Task: estimate the r2SCAN result for V3LiO8 (#11).
Answer: net moment 0.00 μB/atom

Q: What does r2SCAN give for the (110) surface of chalcopyrite BeSiN2 (I-42d)?
A: The surface energy is 2.71 J/m2.